Benchmark for U2N2S (P-3m1)

Lattice constant a: calculated: PBEsol 3.741 Å | measured: 3.826 Å (hexagonal La2O3 type)
Lattice constant c: calculated: PBEsol 6.375 Å | measured: 6.61 Å (Ce2O2S type, neutron diffraction)